Computed values

vacancy-ordered double perovskite cesium hexabromozirconate(111) surface, against: CdTe by band alignment (HSE06, as a correction to r2SCAN+rVV10) → HSE06 conduction band offset relative to CdTe for the most stable surface 1.05 eV, hole barrier height Φ_h from CdTe (HSE06, most stable facet) 1.22 eV, lower of the HSE06 electron and hole injection barriers from CdTe 1.05 eV
ThTeS [P213] by r2SCAN+rVV10 → net magnetic moment μ 0.00 Bohr magnetons per atom
SnThI₆ [P-31c], hydrogen at an interstitial site by r2SCAN+rVV10, against HSE06's band edges → donor level of interstitial hydrogen below the conduction-band minimum 2.31 eV, acceptor CTL w.r.t. VBM 1.06 eV, depth of the deepest CTL from the closest band edge 1.06 eV
SnLuNaO₄ [Pnma] by r2SCAN+rVV10 → volume 12.8 Å3/atom
ErNi2Ge2 [I4/mmm], (103) surface by learned potential, on a structure that it relaxed and DFT didn't → hydrogen adatom adsorption energy E_ad predicted by an ML potential on its own relaxed structure -0.03 eV, CH₃ adsorption energy from relaxation with a machine-learned potential 0.56 eV, hydrogen adsorption energy minus CH₃ adsorption energy, relaxed and evaluated with a machine-learning interatomic potential -0.59 eV
Ca₂AsI [R-3m], hydrogen at an interstitial site by the study of a defect (r2SCAN+rVV10, against HSE06's band edges) → defect formation energy E_f (E_F at midgap, most favorable chemical potentials) 1.40 eV, ΔE_form(H_i, q = +1) at the VBM 0.31 eV
PbNi₂Nd₄Sb₃(001) surface [Pmm2] by learned potential, on a structure that it relaxed and DFT didn't → hydrogen adatom adsorption energy E_ad predicted by an ML potential on its own relaxed structure -0.26 eV, CH₃ adsorption energy from relaxation with a machine-learned potential 0.74 eV, hydrogen adsorption energy minus CH₃ adsorption energy, relaxed and evaluated with a machine-learning interatomic potential -1.00 eV
NaHf3Pd5 [P4/nmm], (001) surface by r2SCAN+rVV10 → surface energy σ 0.23 J m-2